Computed values

CuIrTeO6 in P-31c was studied in r2SCAN meta-GGA, where its magnon stiffness constant D equals 512 meV Å² and its micromagnetic exchange constant equals 4.1 pJ/m.